Simulation summary

1. Ruddlesden-Popper O4SnSr2 in I4/mmm, +1% biaxial strain in the (001) plane: GLLB-SC electron effective mass 0.43 electron masses
2. orthorhombic AlAsGaP in Pmm2, -2.4% uniaxial strain along [010], other dimensions held: WC electron effective mass 0.31 electron masses
3. cubic CsI in Fm-3m: LDA electron effective mass 0.33 electron masses; vs expt.: CsI (CsCl type, Pm-3m): electron mass = 0.42 m_e (band mass, not polaron mass)
4. cubic C5Ge3 in P-43m: LAK electron effective mass 0.31 electron masses